An In atom (bonded to 5 O; to 6 O without the defect; 2.62 Å from the defect) at interstitial H (charge +1; as a hydroxyl; nearest metals Ga at 2.5 Å, In at 2.6 Å, In at 2.7 Å, In at 2.9 Å and Ga at 2.9 Å) in amorphous InGaZnO4 was studied in r2SCAN meta-GGA (remark: not checked against measurements; a learned potential made the glass; includes a lasting rearrangement of the glass; without the cell's charged background, about 0.2 eV higher per unit of positive charge; with the core hole its sign may differ), where its initial-state In 1s binding-energy shift (relative to its element's mean in the defect-free film) equals 0.21 eV and its initial-state In 1s binding-energy shift (relative to the same atom without the defect) equals 0.05 eV.